{"formula": "the aqueous oxidation of the Ga-As bond of GaCl2(H2O)-AsH2 (a cluster model of GaAs) by H2O2", "case": "3 further explicit waters, etchant at 1 mol/L, multistep oxidation", "xc": "ωB97M-V/SMD//B3LYP-D4", "remark": "this method missed its lab check; includes the metal's uptake of water; the metal may hold too few waters", "E_elec(RC) rel. to isolated reactants [kJ/mol]": -48.2, "electronic energy of the intermediate relative to the separated reactants (with the bond whole and no new group other than water on the metal after the oxidant has split) [kJ/mol]": -337.0, "electronic energy ΔE of the second TS (rupture of the Ga–As bond) measured from the separated reactants [kJ/mol]": -325.6, "electronic energy ΔE of the product complex referenced to the free reactants [kJ/mol]": -367.1}
{"formula": "the aqueous cleavage of the Ta-N bond of TaO(OH)2-NHTaO(OH)2 (a cluster model of the oxidised surface of a nitride of Ta) by acid hydrolysis with H3O⁺", "case": "3 further explicit waters, etchant at 1 mol/L, hydrolysis", "xc": "ωB97M-V/SMD//B3LYP-D4", "remark": "this method missed its lab check; includes the metal's uptake of water; the metal may hold too few waters; forms with a further bridge, which can be much lower, were left out", "E_elec(RC) rel. to isolated reactants [kJ/mol]": -190.6, "E_el(TS) − ΣE_el(isolated reactants) for Ta–N cleavage [kJ/mol]": -141.0, "electronic energy ΔE of the product complex referenced to the free reactants [kJ/mol]": -196.4}
{"formula": "aqueous cleavage of the Ge-Si bond of Ge(OSiH3)2(SiH3)-SiH3 (a cluster model of SiGe under its native oxide) by F⁻", "case": "3 extra explicit H2O, [etchant] = 1 M, associative pathway", "xc": "ωB97M-V/SMD//B3LYP-D4", "remark": "this method missed its lab check", "E_elec(RC) rel. to isolated reactants [kJ/mol]": -56.7, "electronic energy of formation of the first intermediate (adduct) from the isolated reactants [kJ/mol]": -57.4, "electronic energy of the second transition state relative to the separated reactants (Ge-O forms and Ge-Si breaks) [kJ/mol]": 65.3, "electronic energy ΔE of intermediate 2 (after bond scission, with a new group bound to the centre) referenced to the free reactants [kJ/mol]": 56.3, "ΔE(TS3, H transfer) relative to isolated reactants [kJ/mol]": 62.0, "electronic energy ΔE of the product complex referenced to the free reactants [kJ/mol]": -83.4}
{"formula": "the aqueous cleavage of the Si-O bond of Si(CH3)3-OSi(OH)3 (a cluster model of a silylated oxide or low-k film) by H2O2 (keeping its O-O bond)", "case": "3 further explicit waters, etchant at 1 mol/L, associative path", "xc": "ωB97M-V/SMD//B3LYP-D4", "remark": "this method missed its lab check", "E_elec(RC) rel. to isolated reactants [kJ/mol]": -48.3, "electronic energy of the first transition state (Si–O bond formation with 2 hydrogen transfers) with respect to the isolated reactants [kJ/mol]": 70.9, "electronic energy of the intermediate (IM, adduct) relative to the separated-reactant asymptote [kJ/mol]": 69.2, "electronic energy change from the separated reactants to the second transition state, in which the Si–O bond is cleaved and 2 H transfers take place [kJ/mol]": 73.3, "electronic energy ΔE of the product complex referenced to the free reactants [kJ/mol]": -27.9}
{"formula": "aqueous cleavage of the Si-O bond of C8H24O4Si4 (SMILES C[Si]1(C)O[Si](C)(C)O[Si:1](C)(C)[O:2][Si](C)(C)O1, between its mapped atoms) by OH⁻", "case": "3 extra explicit H2O, [etchant] = 1 M, associative pathway", "xc": "ωB97M-V/SMD//B3LYP-D4", "remark": "this method missed its lab check", "E_elec(RC) rel. to isolated reactants [kJ/mol]": -43.1, "electronic energy of the first transition state (Si-O bond formation) relative to the separated reactants [kJ/mol]": 2.4, "electronic energy of the intermediate (IM, adduct) relative to the separated-reactant asymptote [kJ/mol]": -16.7, "electronic energy ΔE of the second TS (rupture of the Si–O bond) measured from the separated reactants [kJ/mol]": 3.5, "electronic energy ΔE of the product complex referenced to the free reactants [kJ/mol]": -57.9}
{"formula": "silicon–hydrogen bond cleavage by the OH⁻ ion in water for silicon modeled as a Si(SiH3)(OH)2-H cluster", "case": "3 extra explicit H2O, [etchant] = 1 M, associative pathway", "xc": "ωB97M-V/SMD//B3LYP-D4", "remark": "this method missed its lab check", "E_elec(RC) rel. to isolated reactants [kJ/mol]": -87.2, "electronic energy of the first transition state (Si-O bond formation) relative to the separated reactants [kJ/mol]": -46.2, "electronic energy of formation of the first intermediate (adduct) from the isolated reactants [kJ/mol]": -70.0, "electronic energy ΔE of the second TS (rupture of the Si–H bond) measured from the separated reactants [kJ/mol]": -41.4, "electronic energy ΔE of intermediate 2 (after bond scission, with a new group bound to the centre) referenced to the free reactants [kJ/mol]": -58.1, "ΔE(TS3, H transfer) relative to isolated reactants [kJ/mol]": -52.5}
{"formula": "aqueous oxidation of the Si-H bond of SiH(SiH3)2-H (a cluster model of silicon) by H2O2 with HF", "case": "one-step oxidation by 1 molar preassociated etchant with 3 added explicit waters", "xc": "ωB97M-V/SMD//B3LYP-D4", "remark": "this method missed its lab check", "E_elec(RC) rel. to isolated reactants [kJ/mol]": -17.9, "electronic energy ΔE of the product complex referenced to the free reactants [kJ/mol]": -442.3}
{"formula": "Ge-O bond breaking by H3PO4(aq) in GeO2 modeled as a Ge(OH)F2-OGe(OH)3 cluster", "case": "3 extra explicit H2O, [etchant] = 1 M, associative pathway", "xc": "ωB97M-V/SMD//B3LYP-D4", "remark": "this method missed its lab check", "E_elec(RC) rel. to isolated reactants [kJ/mol]": -67.9, "electronic energy of the first transition state (Ge-O bond formation) relative to the separated reactants [kJ/mol]": -62.8, "electronic energy of formation of the first intermediate (adduct) from the isolated reactants [kJ/mol]": -100.2, "relative electronic energy of TS2 (Ge–O bond forming, separated reactants = 0) [kJ/mol]": -76.8, "relative electronic energy of the second intermediate (adduct, separated reactants set to zero) [kJ/mol]": -101.9, "ΔE(TS3, H transfer) relative to isolated reactants [kJ/mol]": -79.1}